With GGA-PBEsol, we obtain for a (010)-oriented surface of Ca2CuGe2 (calcium copper germanide) in C2/m (8.6 Å thin film) a density of electronic states g(E) within roughly 0.2 eV on either side of the Fermi level of 0.459 states/eV per atom.

Calculations on a sheet of InGaSeTe in P63mc (1 layer) with r2SCAN+D3(BJ) (remark: doubtful) yield an E_vac − E_CBM of 3.97 eV.

With r²SCAN, we obtain for a neutral Si vacancy in PuSi2 in P6/mmm (36-atom cell) (remark: not the ground state; doubtful) a cell spin magnetic moment of 62.43 Bohr magnetons.

Calculations on Co_Ni (site 1 of 3) in Pt5Ni3Si8 (platinum nickel silicide) in Pm (1 out of 6) with OFR2 yield a density of electronic states g(E) within roughly 0.4 eV on either side of the Fermi level of 0.263 states/eV per atom.

With HSE06+D3(BJ), we obtain for Cu2TiTe3 in P21/m (remark: doubtful) a calculated smallest valence-to-conduction band gap at the same k-point of 0.361 eV.

Calculations on the (101) surface of MnAl in P4/mmm (6.4 Å film) with HSE yield a density of electronic states g(E) within roughly 0.2 eV on either side of the Fermi level of 0.341 states/eV per atom, a spin polarisation in the vicinity of the Fermi level of -19.05 % and a maximum spin magnetic moment on a single atom of 3.912 Bohr magnetons.

With r2SCAN+D3(BJ), we obtain for an ultrathin sheet of AlOCl (aluminum oxychloride) in Pca2_1 (2-layer) a cleaving energy of 0.18 J m⁻².

Calculations on Nb2W3Mo2 intermetallic in R-3m with r²SCAN yield a lattice parameter a of 4.516 angstrom and a c lattice constant of 19.39 angstrom.

With GGA-PBEsol, we obtain for Al_Mg in Ba4Mg3 intermetallic in Cmmm (1 out of 12) a density of electronic states g(E) within roughly 0.4 eV on either side of the Fermi level of 1.262 states/eV per atom.

Calculations on a (10-10)-oriented surface of MnPtF6 (manganese platinum fluoride) in R-3 (7.6 Å thin film) with HSE (remark: not the ground state) yield a maximum spin magnetic moment on a single atom of 3.649 Bohr magnetons.

With r2SCAN+SOC, we obtain for Tl_In (site 1 of 2) in Ti2In5 intermetallic in P4/mbm (1 out of 20) a density of electronic states g(E) within roughly 0.4 eV on either side of the Fermi level of 0.635 states/eV per atom.

With GGA-PBEsol, we obtain for Ga_Sb (11-fold site) in Li2Sb (lithium antimonide) in P-62c (1 out of 12) (remark: doubtful) a substitution energy E_sub of 1.78 eV.